First-principles data

With r²SCAN+rVV10, we obtain for the reaction C4H7O2* + H2 → nPrCOOH + H* at a full inhibitor layer of butanoic acid (bound by nPrCOOH + OH* → C4H7O2* + H2O; 0.7 per nm²) on methyl-terminated amorphous SiO2 with residual OH (2.8 Si-CH3 and 1.4 OH per nm²), a model of SiOCH (1.45 nm² cell) (remark: one patch of a glass that a learned potential made; the slab may have a lower form) a Bader charge on the reacting Si atom in the transition state of 3.31 e.